We ran r2SCAN on HfFeAuSi2 (space group I-4m2) and found that its lowest optical phonon at the zone centre (negative if imaginary) is 84.76 cm⁻¹.
When 1T-silicon ditelluride (uniaxially strained by +2.4% along [1-100]) is calculated with r²SCAN+D3(BJ), the mean transverse strain is -0.812 %.
We ran r2SCAN on orthorhombic Ni₂Mg₅Ba (space group #71) (fixed BaMg₅Au₂ cell) and found that its density of states within about 0.2 eV of the Fermi level is 0.652 states/eV per atom.
We ran rVV10 on TiSnS2Se2 (space group Cm) (-2.4% uniaxial strain along [010], other dimensions held) and found that its density of states within about 0.2 eV of the Fermi level is 0.205 states/eV per atom, its energy relative to the unstrained cell is 4.725 meV/atom and its uniaxial stress, positive in tension is -2.718 GPa.
When CsH (Fm-3m) is measured, the band gap is 4.4 eV (at zero pressure). When CsH (space group Pm-3m) is calculated with HSE06, the calculated band gap is 3.6 eV.
Measurements on Cs2SiF6 (Fm-3m) find a refractive index of 1.3847 (at 589 nm). When cubic Cs₂SiF₆ (cesium hexafluorosilicate) (space group #225) is calculated with G0W0+BSE, the binding energy of the lowest direct exciton is 1.655 eV and the refractive index at 589 nm with excitons is 1.433.
When tetragonal Mg₄RbSb₃ (space group #123) (uniaxially strained by +0.5% along [001]) is calculated with PBEsol, the mean electron mass is 0.36 electron masses.
When tetragonal AlIrO₄ (space group #109) (uniaxially strained by +2% along [110]) is calculated with PBEsol, the density of states within about 0.4 eV of the Fermi level is 0.346 states/eV per atom, the energy relative to the unstrained cell is 1.863 meV/atom and the uniaxial stress, positive in tension is 3.278 GPa.
We ran HSE06 on orthorhombic ordered Y₃RhAl₂.₅In₀.₅Ge₂ (space group #38) and found that its volume is 20 Å³ per atom.
We ran revTPSS on K4Na2SbBi (space group P-6m2) (-3.6% uniaxial strain along [1-100]) and found that its calculated smallest direct gap is 0.156 eV.
We ran vdW-DF2 on tetragonal SnHf₄BN₄ (space group #87) and found that its volume is 14 Å³ per atom.
When cubic SnIrMnTi (space group #216) is calculated with MACE-MPA-0 (machine-learned potential), the longitudinal speed of sound in a polycrystal is 4.279 km/s, the transverse speed of sound in a polycrystal is 2.019 km/s and the elastic Debye temperature is 270.6 K.
When tetragonal Pt₂Si₃ (space group #116) is calculated with HSE06, the density of states within about 0.4 eV of the Fermi level is 0.254 states/eV per atom.
We ran r2SCAN on Sr2PtAuAl12 (space group I4/mmm) and found that its energy of formation is -0.5 eV per atom.
When rhombohedral In₂LaTlCl₆ (space group #146) is calculated with r2SCAN (remark: doubtful: it relaxed to a cell whose proportions differ from the given one's by over 8%), the volume is 34 Å³ per atom.
When tetragonal ordered Ge₀.₅Sn₀.₅VC (space group #119) is calculated with r2SCAN, the net moment is 0.6 μB per atom.